{"formula": "Hf4GeC2P", "sg": "P-6m2", "case": "B substituting for C, 1 in 8", "xc": "DFT (LDA)", "density of states within about 0.4 eV of the Fermi energy [states/eV per atom]": 0.320}
{"formula": "FePd7", "sg": "Fm-3m", "xc": "DFT (LDA)", "density of states within about 0.4 eV of the Fermi energy [states/eV per atom]": 1.255, "spin polarisation in the vicinity of the Fermi level [%]": -27.05, "highest spin magnetic moment among all atomic sites [Bohr magnetons]": 3.299}
{"formula": "L12 TiAl3", "sg": "Pm-3m", "xc": "DFT (r2SCAN)", "density of states within about 0.4 eV of the Fermi energy [states/eV per atom]": 0.525}
{"formula": "ordered ZrTiGe0.5Si0.5", "sg": "P4mm", "case": "In_Si defect, 1 in 4", "xc": "hybrid DFT (HSE06)", "density of states within about 0.4 eV of the Fermi energy [states/eV per atom]": 0.659}
{"formula": "TiIrGe", "sg": "Pnma", "xc": "hybrid DFT (HSE06)", "density of states within about 0.4 eV of the Fermi energy [states/eV per atom]": 0.510}
{"formula": "Zr2MoB6", "sg": "P6/mmm", "case": "neutral B_i defect, 27-atom cell", "xc": "optB86b-vdW", "density of states within about 0.4 eV of the Fermi energy [states/eV per atom]": 0.331}
{"formula": "Au4Cu", "sg": "I4/mmm", "case": "neutral V_Au defect (next to 12 Au), 25-atom cell", "xc": "r²SCAN+SOC", "density of states within about 0.4 eV of the Fermi energy [states/eV per atom]": 0.268}
{"formula": "YPt2Si", "sg": "Pnma", "case": "Ge_Si defect, 1 in 8", "xc": "hybrid DFT (HSE06)", "density of states within about 0.4 eV of the Fermi energy [states/eV per atom]": 0.290}
{"formula": "Ba5GaSi2", "sg": "Fmmm", "case": "La substituting for Ba (13-fold site), 1 in 20", "xc": "r²SCAN+SOC", "density of states within about 0.4 eV of the Fermi energy [states/eV per atom]": 0.785}
{"formula": "Ra2CuPoO6", "sg": "Fm-3m", "case": "Se_Po defect, 1 in 4", "xc": "DFT-PBEsol", "density of states within about 0.4 eV of the Fermi energy [states/eV per atom]": 0.556}
{"formula": "TiPt9Cu2", "sg": "P4/mmm", "xc": "r²SCAN+SOC", "density of states within about 0.4 eV of the Fermi energy [states/eV per atom]": 0.840}
{"formula": "CoNi7", "sg": "Fm-3m", "case": "Pt_Ni defect (next to 12 Ni), 1 in 28", "xc": "DFT-PBEsol", "density of states within about 0.4 eV of the Fermi energy [states/eV per atom]": 1.384, "spin polarisation in the vicinity of the Fermi level [%]": -71.71, "net spin magnetic moment per cell [Bohr magnetons]": 25.09, "highest spin magnetic moment among all atomic sites [Bohr magnetons]": 1.840}